DFT results

Task: estimate the r2SCAN+rVV10 result for RuCp2 adsorbed on amorphous SiO2 with 2.1 OSiMe3 and 2.1 OH per nm² (coverage 0.69 per nm², intact) (remark: not checked against measurements; distant slab atoms move, so it may depend on the cell's size; one small patch, and a learned potential made the glass; the surface is metastable, as it has a lower form).
Answer: adsorption energy E_ads (negative = exothermic) -0.89 eV

Task: estimate the rev-vdW-DF2//r2SCAN+rVV10 result for adsorption system of CH₂F₂ on hydroxylated HfO₂(-111) (monoclinic phase), 2.3 terminal and 2.3 bridging OH nm^-2 (molecularly adsorbed at 0.76 per nm²) (remark: not checked against measurements).
Answer: adsorption energy E_ads (negative = exothermic) -0.60 eV

Task: estimate the RPA+rSE@PBEsol//r2SCAN+rVV10 result for AlMe2Cl adsorbed on Si(111), with one OH on each top Si atom (molecularly adsorbed at 0.87 per nm²) (remark: not checked against measurements; an idealized termination; counts from the monomer, though the vapour can be largely dimers).
Answer: adsorption energy E_ads (negative = exothermic) -1.55 eV

Task: estimate the r2SCAN+rVV10 result for TiCl₄ adsorbed at the bare (1-102) face of α-Al₂O₃ (molecularly adsorbed at 0.82 per nm²) (remark: not checked against measurements).
Answer: adsorption energy E_ads (negative = exothermic) -3.01 eV

Task: estimate the rev-vdW-DF2 result for atomic F adsorbed on Ru(0001), with a quarter layer of O in hcp hollows (2×2) (adsorbate surface density 0.99 × 10¹⁸ m⁻²) (remark: not checked against measurements).
Answer: adsorption energy E_ads (negative = exothermic) -4.21 eV and adsorption energy with respect to 1/2 F₂(g) -3.03 eV

Task: estimate the r2SCAN+rVV10 result for MeNH2 adsorbed on bare W(110) (molecularly adsorbed at 0.88 per nm²) (remark: this method missed its lab check).
Answer: adsorption energy E_ads (negative = exothermic) -1.54 eV